Computed values

DFT (PBEsol) predicts that WV3S6Te2 [P3m1] has a magnetic moment per atom of 0.2 μ_B/atom. r²SCAN+rVV10 predicts that ZrCo2P2 [I4/mmm] has a magnetic moment per atom of 0.3 μ_B/atom. WC gives TiCo2Ga [Fm-3m] (under biaxial strain of +4.5% in the (001) plane, other dimensions fixed) a magnetic moment per atom of 0.3 μ_B/atom. In experiments on unstrained TiCo2Ga (L2_1, Fm-3m), the saturation moment per atom is 0.188 μB. HSE06 hybrid DFT predicts that ZrV2N3 [R32] (in the ZrNb2N3 lattice) has a magnetic moment per atom of 0.2 μ_B/atom. HLE17 gives Hf3V2CN4 [P3m1] a magnetic moment per atom of 0.3 μ_B/atom. WC predicts that Zr2Co [I4/mmm] has a magnetic moment per atom of 0.2 μ_B/atom. rVV10 predicts that CoNi3F4Br4 [Cm] (remark: not the ground state) has a magnetic moment per atom of 0.8 μ_B/atom. vdW-DF-cx predicts that CaMgVI6 [P312] has a magnetic moment per atom of 0.3 μ_B/atom. HSE06 hybrid DFT gives TiMnGa2 [P4/mmm] a magnetic moment per atom of 0.9 μ_B/atom. RS-DDH gives CaMnF6 [R-3m] (in the SrMnF6 lattice) a magnetic moment per atom of 0.4 μ_B/atom. DFT (PBEsol) gives alpha-Sr2VO4 [I4/mmm] ((001) in-plane biaxial strain of +1%) a magnetic moment per atom of 0.1 μ_B/atom. DFT (PBEsol) predicts that Ni2AuAg [Fm-3m] has a magnetic moment per atom of 0.1 μ_B/atom.